DFT results

TaW7 intermetallic (space group Pm-3) by HSE06 (remark: doubtful) => density of states within about 0.4 eV of the Fermi level 0.401 states/eV per atom
MgYAu2 intermetallic (space group P4/mmm) by LDA (remark: doubtful) => density of states within about 0.2 eV of the Fermi level 0.526 states/eV per atom, mean Fermi velocity 6.191 10⁵ m/s
Mg14GaSn (space group P4/mmm), neutral O interstitial, 32-atom cell by BLYP => density of states within about 0.4 eV of the Fermi level 0.397 states/eV per atom
Ag2ZnSnS3Te (space group P1), As_S (site 2 of 2), 1 out of 15 by HSE06 => calculated widest gap near the Fermi level 0.713 eV, calculated gap between filled and empty levels 0.000 eV